* CaSnO3 (space group R-3), +1% biaxial strain in the (0001) plane: DFT-r2SCAN static dielectric constant 10.4 [experiment: unstrained CaSnO3 (Pnma): static permittivity = 14 (ceramic)]